formula & symmetry & system & functional & remark & calculated E$_{gap}$ [eV] & expt. \\
\hline
Ir2GaB2 & I4/mmm & - & DFT-LDA & - & 0.00 & - \\
intermetallic TiTaNiCu$_2$ & P4/nmm, tetragonal & (110) in-plane biaxial strain of -3.6%, no out-of-plane cell relaxation & r²SCAN+rVV10 & - & 0.00 & - \\
Ge2H2Cl4 & P21/c & - & HSE06 hybrid DFT & - & 5.36 & - \\
CuAl$_2$AsSe$_2$ & I$\bar{4}$m2, tetragonal & same cell size and shape as CuAl$_2$PSe$_2$ & HSE06 hybrid DFT & - & 1.96 & - \\
chromium molybdenum manganese oxide Cr$_2$MoMnO$_8$ & Cm, monoclinic & - & HSE06 hybrid DFT & doubtful & 0.38 & - \\
TlHF$_2$ & P6$_3$/mmc, hexagonal & - & Hartree-Fock & - & 10.75 & - \\
lithium nitrate (LiNO3) & R-3c & uniaxial [1-100] strain of +1% & HSE06@PBE & - & 5.23 & - \\
CaB$_2$Se$_4$ & I4/m, tetragonal & same cell size and shape as CaB$_2$S$_4$ & RS-DDH & - & 2.56 & - \\
HfFe2Sn3 & Cmmm & - & LAK & - & 0.00 & - \\
L12 TiCo3 & Pm-3m & +2.4% uniaxial strain along [111], other dimensions held & PBEsol+DMFT & - & 0.00 & - \\
Ti3MoPb2 & Cmmm & - & HSE06 hybrid DFT & - & 0.00 & - \\
thallium manganese fluoride TlMnF$_3$ & Pm$\bar{3}$m, cubic & - & r2SCAN meta-GGA & - & 2.65 & - \\
magnesium cadmium mercury selenide MgCdHg$_2$Se$_4$ & R3m, rhombohedral & - & HSE06 hybrid DFT & - & 0.70 & - \\
niobium chromium nitride Nb$_2$CrN$_3$ & I4/mmm, tetragonal & - & DFT (PBEsol) & - & 0.00 & - \\
Cu$_4$ZnCdGe$_2$S$_2$Se$_6$ & Cm, monoclinic & at 3 GPa & r2SCAN meta-GGA & - & 0.37 & - \\
MgGeP$_2$ & Fdd2, orthorhombic & - & HSE06 hybrid DFT & - & 2.13 & MgGeP2 (sphalerite, F-43m): band gap = 2.0 eV \\
Sr2Cd3ZnGa4 & P-4m2 & - & AM05 & - & 0.00 & - \\
Ga$_3$NAs$_2$ & I$\bar{4}$m2, tetragonal & - & HSE06 hybrid DFT & - & 0.27 & - \\
NaMgSbCl$_6$ & P312, trigonal & - & DFT (PBEsol) & - & 3.21 & - \\
IrNi5 & C2/m & - & optB88-vdW & - & 0.00 & - \\
lead tin selenide PbSn$_4$Se$_5$ & C2/m, monoclinic & biaxial ε$_∥$ = +2.4%, (001) plane & r2SCAN meta-GGA & - & 0.00 & - \\
Ti3AlN & Pm-3m & +1.5% biaxial strain in the (111) plane & HSE06 hybrid DFT & - & 0.00 & - \\
Cs$_2$HI & P4/mbm, tetragonal & biaxial ε$_∥$ = -0.5%, (001) plane & HSE06@PBE & - & 3.83 & - \\
intermetallic PtAu$_2$Cu$_4$ & Cmmm, orthorhombic & - & DFT-LDA & - & 0.00 & - \\